First-principles data

DFT-HSE06 predicts that L12 PtPd<sub>3</sub> (-3% biaxial strain in (001), no Poisson relaxation) has a density of states within about 0.2 eV of the Fermi level of 1.287 states/eV per atom, an energy relative to the unstrained cell of 38.71 meV/atom and a mean in-plane stress, positive in tension of -14.92 GPa.
optB88-vdW gives tetragonal WGe<sub>2</sub> (tungsten digermanide) (I4/mmm) (under uniaxial strain of -0.5% in the [110] direction) a density of states within about 0.2 eV of the Fermi level of 0.324 states/eV per atom, a mean Fermi velocity of 4.518 10⁵ m/s, an energy relative to the unstrained cell of 0.388 meV/atom and a uniaxial stress, positive in tension of -1.655 GPa.